Calculated properties

LDA gives the point defect H_N in δ′-dititanium nitride (space group I4₁/amd, no. 141) (1 in 10) (remark: doubtful: it includes the strain energy of another functional's geometry) a substitution energy of 4.4 eV.

PET-OMAD-S (machine-learned potential) gives the point defect Ga_Sn in PtSnTe₄ (space group P2/m, no. 10) (1 in 4) (remark: doubtful: it includes the strain energy of another functional's geometry) a substitution energy of -0.1 eV.

PBEsol predicts that the point defect Br_Cl in orthorhombic calcium dichloride (space group Pnnm, no. 58) (1 in 16) has a substitution energy of 0.4 eV.

PBE predicts that the point defect Se_P in 3C-gallium monophosphide (1 in 16) has a substitution energy of 0.8 eV.

LDA predicts that O substituting for N (site 2 of 3) in Hf3CN2 (space group P2/m) (1 in 8) (remark: doubtful: it includes the strain energy of another functional's geometry) has a substitution energy of -0.9 eV.

r2SCAN gives the point defect Cd_Pb (next to 13 Li and 1 Pb) in Pb₂Li₇ (space group Cmmm, no. 65) (1 in 8) (remark: doubtful) a substitution energy of 0.8 eV.

r2SCAN gives the point defect Al_Mg (site 1 of 3) in Mg₇CaSi₄ (space group P4̄3m, no. 215) (1 in 14) (remark: doubtful: it includes the strain energy of another functional's geometry) a substitution energy of 0.8 eV.

MACE-MPA-0 (machine-learned potential) gives Se substituting for Cl (7-fold site) in Cs2LiCl3 (space group P21/m) (1 in 12) a substitution energy of 3.0 eV.

PBEsol gives Cd substituting for Ga (site 2 of 4) in Ga4N3P (space group P3m1) (1 in 16) a substitution energy of 1.0 eV.

AM05 predicts that the point defect As_Ge (site 1 of 3) in ordered Ge₀.₇₅Si₀.₂₅ (space group P6̄m2, no. 187) (1 in 24) has a substitution energy of 0.3 eV.

PBEsol predicts that the point defect Ti_Hf in VHfO₄ (space group Cmmm, no. 65) (1 in 4) (remark: doubtful) has a substitution energy of 1.0 eV.

MACE-MPA-0 (machine-learned potential) gives the point defect Se_P (next to 1 Al and 3 In) in Al₂InP₂As (space group P3m1, no. 156) (1 in 8) a substitution energy of -0.1 eV.

PET-OMat-S (machine-learned potential) gives Sb substituting for Te (6-fold site) in a sheet of Bi2Te3 (1 in 21) a substitution energy of 1.1 eV.

MACE-MPA-0 (machine-learned potential) predicts that Pb substituting for Sc in LuScO3 (space group P3m1) (1 in 6) has a substitution energy of 6.7 eV.

LDA gives the point defect Ta_Ti in ordered BaZr₀.₅Ti₀.₅O₃ (space group Amm2, no. 38) (1 in 4) (remark: doubtful: it includes the strain energy of another functional's geometry) a substitution energy of 0.8 eV.

vdW-DF-cx predicts that the point defect Mo_Ti in TaTiSi₄ (space group F222, no. 22) (1 in 6) (remark: doubtful: it includes the strain energy of another functional's geometry) has a substitution energy of 0.8 eV.

PET-OMat-S (machine-learned potential) predicts that B substituting for C (site 1 of 2) in W2C (space group P-31m) (1 in 9) has a substitution energy of -0.1 eV.

r2SCAN predicts that S substituting for Se (site 2 of 4) in NbW3Se8 (space group P-6m2) (1 in 24) (remark: doubtful: it includes the strain energy of another functional's geometry) has a substitution energy of -0.4 eV.

PBEsol predicts that N substituting for O (4-fold site) in SnSiO4 (space group Cmmm) (1 in 16) has a substitution energy of 4.4 eV.

PBE+D3(BJ) predicts that the point defect P_Se (next to 3 Mo) in MoTaS₂Se₂ (space group R3m, no. 160) (1 in 8) has a substitution energy of 1.2 eV.

SevenNet-0 (machine-learned potential) gives the point defect Br_Se (next to 3 Ti) in ordered Hf₀.₅Ti₀.₅Se₂ (space group P3̄m1, no. 164) (1 in 16) (remark: doubtful: it includes the strain energy of another functional's geometry) a substitution energy of -0.5 eV.

PET-OMat-S (machine-learned potential) gives the point defect Co_Ir (site 1 of 2) in ordered Hf₀.₅Ti₀.₅IrSi₂ (space group Pm, no. 6) (1 in 8) a substitution energy of 0.6 eV.

PBE predicts that Bi substituting for Sn (site 2 of 2) in Ag3Zn3Sn2 (space group Pmm2) (1 in 8) has a substitution energy of 0.2 eV.

PET-MAD-S 1.6 (machine-learned potential) gives vanadium substituting for Ti in TiSiC₂ (space group P3m1, no. 156) (1 in 9) a substitution energy of 0.6 eV.